Computed values

compound; space group; system; functional; remark; result
Fe2PtNi; Cmmm; -3% uniaxial strain along [001]; PBE; -; "a 5.203 Å; b-axis lattice constant 7.522 Å; c-axis length 2.567 Å; crystal density 12.08 g/cc; ⟨dNN⟩ 2.567 Å; minimum first-shell coordination distance d_min of Ni 2.567 Å"
MgZnO2; R-3m; -; r2SCAN; doubtful: it includes the strain energy of another functional's geometry; energy difference ΔE with respect to the C2/m phase 2.63 meV per atom
GeTiO3; Pm-3m, cubic; -; HSE06; -; calculated bandgap 3.18 eV
CoNiGe2 (cobalt nickel germanide); Pmn21, orthorhombic; sheared by +2.25% between the [001] and [010] axes; PET-OMAD-S (machine-learned potential); -; "strain energy 2.139 meV per atom; τ 2.378 GPa"
In2S3; R-3c; +3% biaxial strain in the (11-20) plane, other dimensions held; PBEsol; doubtful; strain energy 18.34 meV per atom
SnGeSiN4; Pm, monoclinic; biaxial ε∥ = -2.4%, (100) plane; PBEsol; -; "a 8.194 Å; b-axis lattice constant 3.042 Å; c-axis length 7.944 Å; crystal density 5.201 g/cc; ⟨dNN⟩ 1.804 Å; minimum first-shell coordination distance d_min of Si 1.708 Å"
Mg2HfZrO6; I4/m; -; PBEsol; -; formation energy -2.92 eV/atom
Zr2CN; R-3m, rhombohedral; -; PBEsol; -; "crystal density 7.040 g/cc; ⟨dNN⟩ 2.305 Å"
rutile WO2; P42/mnm; +2.4% biaxial strain in the (001) plane; PBE; doubtful; DOS within ~0.2 eV of EF 0.231 states/eV per atom
ordered BeZnS0.5Te1.5; Cm, monoclinic; biaxial ε∥ = +3%, (001) plane; PBEsol; -; "a 13.50 Å; b-axis lattice constant 4.133 Å; c-axis length 6.843 Å; crystal density 4.995 g/cc; ⟨dNN⟩ 2.359 Å; minimum first-shell coordination distance d_min of Be 2.145 Å"
InGa2P2Sb; Imm2, orthorhombic; -; PET-OMat-S (machine-learned potential); -; bulk modulus K 57 GPa
ordered PbS0.5Se0.5; -; two-dimensional structure, +2% in-plane biaxial strain; LDA (VWN); -; calculated bandgap 1.34 eV
CoAg2Cu intermetallic; R3m, rhombohedral; ε_[0001] = -2%, uniaxial; PET-OMat-S (machine-learned potential); -; atomic volume 14.6 Å³ per atom
ordered Mg0.5Cd0.5Si0.5Ge0.5O3; R3, rhombohedral; under biaxial strain of +2.25% in the (0001) plane, other dimensions fixed; PBE; -; "⟨dNN⟩ 1.921 Å; minimum first-shell coordination distance d_min of Ge 1.954 Å; first-shell Ge bond distance (max.) 1.972 Å"
Li2Ge2O5; Ccc2, orthorhombic; lattice fixed to that of Li2Si2O5; r2SCAN; -; calculated smallest valence-to-conduction band gap at the same k-point 4.328 eV
MgCdZnTe3 (magnesium cadmium zinc telluride); P3m1, trigonal; -; GW (G0W0 from PBE); -; calculated bandgap 1.85 eV